Within r²SCAN ΔSCF on r²SCAN+rVV10 geometries, a surface Hf atom (bonded to 6 O, and to O of the adsorbate; 2.0 Å below the adsorbate-free surface's top heavy atom; one of 2 alike) beside intact adsorbed Hf(OMe)4 on hydroxylated monoclinic HfO2 (-111) facet with 2.3 terminal OH and 2.3 μ-OH groups per nm² (coverage 0.76 per nm²) (remark: its lab check passed, but had no case like this; a bond of the surface opens; less sure for a transition metal in a compound) is found to have a core-level Hf 4f7/2 binding-energy shift (relative to the substrate's own line) of 0.05 eV, an initial-state part of the Hf 4f7/2 shift (relative to the substrate's own line) of -0.01 eV and a final-state (screening) part of the Hf 4f7/2 shift (relative to the substrate's own line) of 0.06 eV.